Calculated properties

Ca8P5Se (I-4) by DFT (r2SCAN) => real part of the dielectric function at 633 nm 7.0, ε2 at 633 nm 0.14
CsHg2 (Imma, No. 74) by DFT (r2SCAN) => real part of the dielectric function at 633 nm 3.5, ε2 at 633 nm 3.4
PdPtTe3 (R-3m) by r²SCAN+rVV10 => real part of the dielectric function at 633 nm -13, ε2 at 633 nm 25
Mg2Pd2Pt4P (I4/mmm, No. 139) by DFT (r2SCAN) => real part of the dielectric function at 633 nm -5.3, ε2 at 633 nm 18
La2NiCu3Sb4 (P-4m2, No. 115) by DFT (r2SCAN) => real part of the dielectric function at 633 nm -2.0, ε2 at 633 nm 20
La3Cu2Sn7 (Cmmm) by DFT (r2SCAN) => real part of the dielectric function at 633 nm -4.9, ε2 at 633 nm 21
Mg4Pd2PtAg (R-3m, No. 166) by DFT (r2SCAN) => real part of the dielectric function at 633 nm -11, ε2 at 633 nm 6.6
NbV2Ir (P42/mmc) by DFT (r2SCAN) => real part of the dielectric function at 633 nm -4.7, ε2 at 633 nm 41
Ca3LaIr8 (P3m1) by DFT (r2SCAN) => real part of the dielectric function at 633 nm -4.9, ε2 at 633 nm 29
Sc3Pd5Ag (P63/mcm, No. 193) by DFT (r2SCAN) => real part of the dielectric function at 633 nm 3.1, ε2 at 633 nm 12
Sr2ZnAl2 (Immm, No. 71) by DFT (r2SCAN) => real part of the dielectric function at 633 nm -4.5, ε2 at 633 nm 18
CaNi2Al3 (P6/mmm, No. 191) by DFT (r2SCAN) => real part of the dielectric function at 633 nm -1.6, ε2 at 633 nm 13
Co5Zn2SiB2 (P4/mbm) by DFT (r2SCAN) => real part of the dielectric function at 633 nm -1.6, ε2 at 633 nm 17
In6GaBi2 (Amm2, No. 38) by r²SCAN+rVV10 => real part of the dielectric function at 633 nm -28, ε2 at 633 nm 33
La3RhC4 (C2/m, No. 12) by DFT (r2SCAN) => real part of the dielectric function at 633 nm -2.6, ε2 at 633 nm 9.1
Ba2Pd3InSn4 (P-4m2, No. 115) by DFT (r2SCAN) => real part of the dielectric function at 633 nm -5.1, ε2 at 633 nm 16
Ca3AuIn3Si2 (P-62m, No. 189) by DFT (r2SCAN) => real part of the dielectric function at 633 nm 11, ε2 at 633 nm 30
Sr3Rh2P (R-3c) by DFT (r2SCAN) => real part of the dielectric function at 633 nm 5.8, ε2 at 633 nm 6.1
CaRh2Ge2 (I4/mmm, No. 139) by DFT (r2SCAN) => real part of the dielectric function at 633 nm 0.31, ε2 at 633 nm 17
ZrTi2Rh2In3 (Amm2, No. 38) by DFT (r2SCAN) => real part of the dielectric function at 633 nm -1.3, ε2 at 633 nm 22
Sc6Se5S (C2/m, No. 12) by DFT (r2SCAN) => real part of the dielectric function at 633 nm -4.7, ε2 at 633 nm 7.3
BaMgPdSn2 (I-4m2, No. 119) by DFT (r2SCAN) => real part of the dielectric function at 633 nm 3.2, ε2 at 633 nm 15
Hf2Zn2Al (Cmmm) by DFT (r2SCAN) => real part of the dielectric function at 633 nm -1.2, ε2 at 633 nm 19
CaAg2Au9 (R-3m, No. 166) by DFT (r2SCAN) => real part of the dielectric function at 633 nm -12, ε2 at 633 nm 13
YAgGa (P-62m, No. 189) by DFT (r2SCAN) => real part of the dielectric function at 633 nm 0.80, ε2 at 633 nm 14
NiPd4Zn5 (P4/mmm, No. 123) by DFT (r2SCAN) => real part of the dielectric function at 633 nm -5.4, ε2 at 633 nm 11
ZrMoGa (Imma, No. 74) by DFT (r2SCAN) => real part of the dielectric function at 633 nm -2.6, ε2 at 633 nm 27
MgNiIr2 (C2/m, No. 12) by DFT (r2SCAN) => real part of the dielectric function at 633 nm -8.8, ε2 at 633 nm 22
CaZrNi2 (P4/mmm, No. 123) by DFT (r2SCAN) => real part of the dielectric function at 633 nm -2.0, ε2 at 633 nm 16
SrMg2Ge (P4/nmm) by DFT (r2SCAN) => real part of the dielectric function at 633 nm 12, ε2 at 633 nm 22
Ni6AlB3 (Cmc21) by DFT (r2SCAN) => real part of the dielectric function at 633 nm -0.91, ε2 at 633 nm 18
LaMg7Ag5 (Imm2, No. 44) by DFT (r2SCAN) => real part of the dielectric function at 633 nm -15, ε2 at 633 nm 12